First-principles data

We ran HSE06+D3 on WS2 (space group R3m) and found that its net spin moment is 0.00 μ_B/atom.
We ran r²SCAN+rVV10 on chalcopyrite ZnGeSb2 (space group I-42d) and found that its D_calc is 5.65 g/cm^3, its formation energy ΔEcp relative to the most competing phases is 15 meV atom⁻¹ and its cohesive energy Ec is 2.86 eV per atom.
We ran the Wannier-Mott model (on r²SCAN's masses and permittivity) on CsTaS3 (space group Cmc21) and found that its a_exc (Wannier-Mott) is 4.8 Å and its Wannier–Mott exciton Rydberg energy Ry* is 0.282 eV.
When Ag4BrF2 (space group P4/mmm) is calculated with r²SCAN+rVV10, the width of the photon-energy range with indefinite permittivity is 0.11 eV, the chroma √(a*² + b*²) is 18, the CIELAB L* is 40, the color coordinate a* is 1, the CIELAB yellow-blue coordinate b* is -18 and the minimum plasma energy over polarizations is 3.04 eV.
When KZnSn (space group P63/mmc) is calculated with r²SCAN+rVV10, the V/N is 31.6 Å^3/atom.
We ran r²SCAN+rVV10 on Rb2CuRhF6 (space group Fm-3m) and found that its E_f is -2.31 eV per atom.
We ran r2SCAN on Cu4SeS (space group C2221) and found that its D_calc is 6.53 g/cm^3, its formation energy ΔEcp relative to the most competing phases is 47 meV atom⁻¹ and its cohesive energy Ec is 3.65 eV per atom.
When Pt2InS3 (space group R-3m) is calculated with r2SCAN, the D_calc is 7.63 g/cm^3 and the cohesive energy Ec is 4.27 eV per atom.
We ran an optimally tuned hybrid (PBE-based) on Hg3In2Se5I2 (space group P1) and found that its short-range HFX fraction αSR (tuned) is 40.4 % and its spread of the WF selected for tuning is 2.64 Å².
We ran r2SCAN on δ-AlO(OH) (space group Pmn21) and found that its D_calc is 3.53 g/cm^3 and its formation energy ΔEcp relative to the most competing phases is 19 meV atom⁻¹. Experiment gives it a density of 3.533 g/cm³ (δ).
We ran r²SCAN, for the best-conducting or the mean polarisation on Sc2NiPd (space group Fm-3m) and found that its lowest plasmon energy for the most conductive or the average polarisation is 11.55 eV.
We ran PBEsol on Li2Zr2NbN4 (space group R-3m) and found that its V/N is 10.4 Å^3/atom.